Simulation summary

- La5Pb4 [Pnma]: DFT (r2SCAN) (remark: the magnetic order is undecided) magnetic moment 0.08 μB/atom
- Pd4Y [Imma]: DFT (r2SCAN) magnetic moment 0.00 μB/atom